| Crystal | System | Functional | Remark | Result |
|---|---|---|---|---|
| a free-standing (101) film of 3 cation layers cut from tetragonal (P42/nmc) Hf0.5Zr0.5O2 | indexed on a 3.6 × 3.6 × 5.2 Å cell, Hf and Zr in alternate planes, in-plane lattice relaxed, with areas as cut, bare | HSE06 on r2SCAN+rVV10 geometries | this method missed its lab check; the k-mesh can miss a band edge | bulk-referenced ionization potential on the side with the higher vacuum level 8.26 eV; IP (bulk VBM, lower-vacuum-level side) 8.23 eV |
| a free-standing (001) film of 6 cation layers cut from θ (C2/m) Al2O3 | indexed on a 11.8 × 2.9 × 5.6 Å cell, at -2% biaxial strain, bare | r2SCAN+rVV10 | the same calculation in HSE06 missed its lab check; the k-mesh can miss a band edge | ionization energy from the bulk VBM averaged over both surfaces 10.34 eV |
| m-HfO2 (011) slab in vacuum (P21/c, 8 cation layers) | surface peroxide formed by adding 3 O to each face of the 37 Å² cell | r2SCAN+rVV10 | the same calculation in HSE06 missed its lab check; the k-mesh can miss a band edge | ionization energy from the bulk VBM averaged over both surfaces 8.48 eV |